Calculated properties

Q: What does r2SCAN meta-GGA give for Ti4AlSnN2 (space group P-6m2)?
A: The CIE 1976 lightness is 77, the a* (CIELAB colour) is -2, the CIELAB b* is 2 and the chroma C* is 2.

Task: estimate the r2SCAN meta-GGA result for Cu4Zn5 (space group I4/mmm).
Answer: CIE 1976 lightness 85, a* (CIELAB colour) 1, CIELAB b* 2 and chroma C* 3

Q: What does r2SCAN meta-GGA give for Pt$_2$AlSn$_4$ (space group R$\bar{3}$m)?
A: The CIE 1976 lightness is 84, the a* (CIELAB colour) is -1, the CIELAB b* is -1 and the chroma C* is 2.

Q: What does r2SCAN meta-GGA give for PdPt$_5$Ga$_2$ (space group Pbam)?
A: The CIE 1976 lightness is 84, the a* (CIELAB colour) is -2, the CIELAB b* is 1 and the chroma C* is 2.

Task: estimate the r2SCAN meta-GGA result for Ta3Ir4Ga (space group Pmmm).
Answer: CIE 1976 lightness 76, a* (CIELAB colour) 0.00, CIELAB b* -3 and chroma C* 3

Task: estimate the r2SCAN meta-GGA result for Pd$_3$Se$_2$ (space group Cmcm).
Answer: CIE 1976 lightness 81, a* (CIELAB colour) 1, CIELAB b* 13 and chroma C* 13

Task: estimate the r2SCAN meta-GGA result for Ca2Ni3CuSn4 (space group P-4m2).
Answer: CIE 1976 lightness 76, a* (CIELAB colour) 3, CIELAB b* 11 and chroma C* 12

Task: estimate the r2SCAN meta-GGA result for Sr$_2$MgNi$_2$ (space group Immm).
Answer: CIE 1976 lightness 80, a* (CIELAB colour) -1, CIELAB b* 1 and chroma C* 1

Q: What does r2SCAN meta-GGA give for gamma-brass Cu$_5$Zn$_8$?
A: The CIE 1976 lightness is 85, the a* (CIELAB colour) is 4, the CIELAB b* is 1 and the chroma C* is 4.

Task: estimate the r2SCAN meta-GGA result for Ag$_6$InGa$_5$ (space group C2/m).
Answer: CIE 1976 lightness 92, a* (CIELAB colour) 0.00, CIELAB b* 0.00 and chroma C* 0.00

Q: What does r2SCAN meta-GGA give for ZrNi$_2$Ge$_2$ (space group P4/nmm)?
A: The CIE 1976 lightness is 76, the a* (CIELAB colour) is 4, the CIELAB b* is -1 and the chroma C* is 4.

Q: What does r2SCAN meta-GGA give for Ti$_2$Fe$_3$Ir (space group P6$_3$/mmc)?
A: The CIE 1976 lightness is 80, the a* (CIELAB colour) is 3, the CIELAB b* is 4 and the chroma C* is 5.

Task: estimate the r2SCAN meta-GGA result for Heusler YbPd$_2$Sn.
Answer: CIE 1976 lightness 82, a* (CIELAB colour) -3, CIELAB b* 25 and chroma C* 25

Task: estimate the r2SCAN meta-GGA result for Ba$_2$AgAl$_7$ (space group P$\bar{4}$m2).
Answer: CIE 1976 lightness 81, a* (CIELAB colour) 1, CIELAB b* -1 and chroma C* 1

Task: estimate the r2SCAN meta-GGA result for IrAgZn$_2$ (space group P4/mmm).
Answer: CIE 1976 lightness 77, a* (CIELAB colour) -1, CIELAB b* 3 and chroma C* 4

Task: estimate the r2SCAN meta-GGA result for tetragonal GeP (space group I4mm).
Answer: CIE 1976 lightness 75, a* (CIELAB colour) 6, CIELAB b* -8 and chroma C* 10

Task: estimate the r2SCAN meta-GGA result for Y$_2$Ir$_3$Si (space group P6$_3$/mmc).
Answer: CIE 1976 lightness 75, a* (CIELAB colour) 1, CIELAB b* -6 and chroma C* 6

Task: estimate the r2SCAN meta-GGA result for La$_3$Rh$_4$Ga$_4$ (space group I$\bar{4}$3m).
Answer: CIE 1976 lightness 75, a* (CIELAB colour) -3, CIELAB b* -1 and chroma C* 3

Task: estimate the r2SCAN meta-GGA result for La$_3$Ni$_3$Bi (space group P6$_3$/m).
Answer: CIE 1976 lightness 76, a* (CIELAB colour) 0.00, CIELAB b* 2 and chroma C* 2

Q: What does r2SCAN meta-GGA give for Ba$_4$Sn$_5$Ge$_2$ (space group P2/m)?
A: The CIE 1976 lightness is 73, the a* (CIELAB colour) is 1, the CIELAB b* is 0.00 and the chroma C* is 1.

Q: What does r2SCAN meta-GGA give for Sc$_3$Zn (space group Immm)?
A: The CIE 1976 lightness is 76, the a* (CIELAB colour) is -3, the CIELAB b* is 2 and the chroma C* is 4.

Task: estimate the r2SCAN meta-GGA result for V$_3$N$_2$ (space group R$\bar{3}$c).
Answer: CIE 1976 lightness 80, a* (CIELAB colour) 2, CIELAB b* 1 and chroma C* 2

Task: estimate the r2SCAN meta-GGA result for Sc7Pd2TeSe (space group Imm2).
Answer: CIE 1976 lightness 70, a* (CIELAB colour) 4, CIELAB b* 7 and chroma C* 8

Task: estimate the r2SCAN meta-GGA result for La$_3$NiZn$_3$ (space group Imm2).
Answer: CIE 1976 lightness 81, a* (CIELAB colour) 1, CIELAB b* 1 and chroma C* 2

Q: What does r2SCAN meta-GGA give for YSc2B6 (space group P6/mmm)?
A: The CIE 1976 lightness is 68, the a* (CIELAB colour) is -2, the CIELAB b* is -3 and the chroma C* is 4.

Task: estimate the r2SCAN meta-GGA result for Yb$_2$FeAl$_3$ (space group R$\bar{3}$m).
Answer: CIE 1976 lightness 80, a* (CIELAB colour) -1, CIELAB b* 2 and chroma C* 3

Task: estimate the r2SCAN meta-GGA result for Sc$_3$TlB (space group Pm$\bar{3}$m).
Answer: CIE 1976 lightness 73, a* (CIELAB colour) -11, CIELAB b* 4 and chroma C* 12

Q: What does r2SCAN meta-GGA give for Sr2Cu15Ga2 (space group R-3m)?
A: The CIE 1976 lightness is 85, the a* (CIELAB colour) is 1, the CIELAB b* is 5 and the chroma C* is 5.

Task: estimate the r2SCAN meta-GGA result for Pd6ZnSi (space group I4/mmm).
Answer: CIE 1976 lightness 80, a* (CIELAB colour) 2, CIELAB b* 3 and chroma C* 4

Q: What does r2SCAN meta-GGA give for Ca2Ir2Si2C (space group C2/m)?
A: The CIE 1976 lightness is 70, the a* (CIELAB colour) is 2, the CIELAB b* is 2 and the chroma C* is 3.

Task: estimate the r2SCAN meta-GGA result for Y$_6$GaAl$_5$ (space group Cmmm).
Answer: CIE 1976 lightness 83, a* (CIELAB colour) -1, CIELAB b* 2 and chroma C* 2

Task: estimate the r2SCAN meta-GGA result for YScNb$_2$Ge$_2$ (space group P4mm).
Answer: CIE 1976 lightness 76, a* (CIELAB colour) 0.00, CIELAB b* -2 and chroma C* 2